Crystal, Space group, Case, Theory, Remark, Result
Ti2N (titanium nitride), #136, Ir_i migration, r²SCAN, -, magnetic moment of Ir (in the lowest state) 0 μB; relaxation volume (in the lowest state) 16.1 Å³; shortest Ir-Ti distance (in the lowest state) 2.17 Å; shortest Ir-N distance (in the lowest state) 2.81 Å
bare RuAl(110), -, "ordered monolayer of the carboxylic acid C13H26O2 (R-COOH → RCOO* + ½ H2, R = dodecyl), 5.32 molecules per nm², 2 per cell", rev-vdW-DF2, this kind of calculation missed its lab check; r2SCAN+rVV10's magnetism here may be an artefact; such changes were mostly too negative, change in work function on coating -1.43 eV